DFT results

Calculations on polar orthorhombic (Pca21) HfO2 with Al on 3.12% of the cation sites, Y on 3.12% of the cation sites and compensating vacancies on 1.56% of the O sites (stress-free, one quasi-random Hf30AlYO63 cell, uniform polarization reversal with oxygen crossing the cation planes, through Pbcm) with r²SCAN+rVV10 yield a mean anion displacement between the two polarization states, relative to the cations of 0.734 Å and an anion effective charge Z_eff averaged over its displacement of -2.02 e.
With r²SCAN+rVV10, we obtain for Sc/V co-substituted Pca2₁ ZrO2 (Sc on 9.38% of cation sites, V on 9.38% of cation sites) (zero external stress, single Zr26Sc3V3O64 SQS cell, concerted ferroelectric switching by O migration across the cation layers via Pbcm) a mean anion displacement between the two polarization states, relative to the cations of 0.816 Å and an anion effective charge Z_eff averaged over its displacement of -2.00 e.
Calculations on wurtzite GaN alloyed with Ca and Sn at 4.17% and 4.17% of the cation sites, respectively (0 GPa, one Ga44Ca2Sn2N48 quasirandom supercell, spatially uniform +P to −P switching through P6_3/mmc) with r²SCAN+rVV10 yield a mean anion displacement between the two polarization states, relative to the cations of 1.276 Å and an anion effective charge Z_eff averaged over its displacement of -2.98 e.
Calculations on Pca21-phase ZrO2 with calcium on 3.12% of its cation sites, 1.56% of its O sites vacant to compensate and a further 3.12% vacant without compensation (no applied stress, one quasirandom Zr31CaO61 supercell, single-domain homogeneous reversal by way of the T phase (P4_2/nmc)) with r²SCAN+rVV10 yield a mean anion displacement between the two polarization states, relative to the cations of 0.529 Å and an anion effective charge Z_eff averaged over its displacement of -1.98 e.
With r²SCAN+rVV10, we obtain for polar Pca2₁ ZrO2 containing Lu on 6.25% of cation sites together with compensating O-site vacancies on 1.56% of O sites ((001) film, 0% biaxial strain, Zr30Lu2O63 SQS cell, homogeneous polarization switching via the tetragonal phase) a mean anion displacement between the two polarization states, relative to the cations of 0.537 Å and an anion effective charge Z_eff averaged over its displacement of -1.97 e.
Calculations on wurtzite AlN alloyed with Ga and La at 4.17% and 4.17% of the cation sites, respectively (0 GPa, one Al44Ga2La2N48 quasirandom supercell, spatially uniform +P to −P switching through P6_3/mmc) with r²SCAN+rVV10 yield a mean anion displacement between the two polarization states, relative to the cations of 1.193 Å and an anion effective charge Z_eff averaged over its displacement of -2.96 e.
With r²SCAN+rVV10, we obtain for polar orthorhombic (Pca21) HfO2 with S on 3.12% of the anion sites (stress-free, Hf32O62S2 cell, uniform polarization reversal with the polar and spacer layers swapping roles) a mean anion displacement between the two polarization states, relative to the cations of 0.592 Å and an anion effective charge Z_eff averaged over its displacement of -1.94 e.
Calculations on polar orthorhombic (Pca21) ZrO2 with Al on 12.5% of the cation sites and compensating vacancies on 3.12% of the O sites, with the dopants filling adjacent cation planes in turn, normal to the polar phase's a axis (stress-free, Zr28Al4O62 cell, uniform polarization reversal with the polar and spacer layers swapping roles) with r²SCAN+rVV10 (remark: the polar phase is strongly distorted) yield a mean anion displacement between the two polarization states, relative to the cations of 0.381 Å and an anion effective charge Z_eff averaged over its displacement of -1.98 e.
Calculations on cation-deficient wurtzite Al0.75Sc0.25N with 2.08% of cation sites vacant to compensate Si on 6.25% of cation sites ((0001) layer under equibiaxial strain of -2%, one Al32Sc12Si3N48 special quasi-random cell, domain-wall-free polarity inversion through the h-BN-like layered structure) with r²SCAN+rVV10 yield a mean anion displacement between the two polarization states, relative to the cations of 1.179 Å and an anion effective charge Z_eff averaged over its displacement of -2.94 e.
With r²SCAN+rVV10, we obtain for polar orthorhombic (Pca21) Hf0.5Zr0.5O2 with Sr on 3.12% of the cation sites and compensating vacancies on 1.56% of the O sites ((111) film at -3% biaxial strain, one quasi-random Zr16Hf15SrO63 cell, uniform polarization reversal with oxygen crossing the cation planes, through Pbcm) a mean anion displacement between the two polarization states, relative to the cations of 0.635 Å and an anion effective charge Z_eff averaged over its displacement of -2.02 e.
Calculations on polar orthorhombic (Pca21) Hf0.5Zr0.5O2 with Sc on 3.12% of the cation sites and F on 1.56% of the anion sites (σ = 0, one Zr16Hf15ScO63F SQS supercell, coherent polarization reversal with polar/spacer layer exchange) with r²SCAN+rVV10 yield a mean anion displacement between the two polarization states, relative to the cations of 0.568 Å and an anion effective charge Z_eff averaged over its displacement of -1.94 e.
With r²SCAN+rVV10, we obtain for polar orthorhombic (Pca21) HfO2 with S on 1.56% of the anion sites (stress-free, Hf32O63S cell, uniform polarization reversal with oxygen crossing the cation planes, through Pbcm) a mean anion displacement between the two polarization states, relative to the cations of 0.662 Å and an anion effective charge Z_eff averaged over its displacement of -2.05 e.